- Pb2MnS3 (space group C2/m), ε_biax = -0.8% in the (100) plane: PBEsol net moment 0.00 μB/atom
- L12 PtNi3 (space group Pm-3m), at 2 GPa: PBEsol net moment 0.59 μB/atom; vs observed: PtNi3 (Cu3Au type, Pm-3m) at ambient pressure: saturation moment per atom 0.415 μB (0 K, ordered state)